DD-r2SCAN predicts that Ga on Hf's site next to W on Hf's site in HfZrO4 (Pc) (an ordered alloy, in its lowest form at each charge) (remark: not checked against measurements) has a relaxation volume (charge -1, Fermi level at the valence band top) of -3.1 Å³ and a relaxation volume (charge -1, Fermi level at the conduction band bottom) of -5.3 Å³.

RPBE gives Ru migration along the N-terminated Rh(111)/TiN(111) coincidence interface (16:13 supercell match, relative rotation 13.9°, with the strain (-0.4% and -0.4%) applied to TiN) (remark: the same calculation in r2SCAN missed its lab check; an idealized interface) a migration barrier of the pair of substitutional Ru and a vacancy on Rh sites (along [-101]) of 1.89 eV and a migration barrier of the pair of substitutional Ru and a vacancy on Rh sites (along [1-21]) of 1.89 eV.

r²SCAN gives Pca21-phase Hf0.5Zr0.5O2 doped with 6.25% Al and 3.12% Ti (cation-site basis) and containing 1.56% compensating O vacancies (O-site basis) (no applied stress, one SQS realization with cell contents Zr15Hf14Al2TiO63) (remark: not checked against measurements) a mean optical permittivity of 4.81.

RPBE on r2SCAN geometries gives Be_i in Ta4N5 (#87) (remark: not checked against measurements) a solution energy (against bulk Be) of 0.98 eV.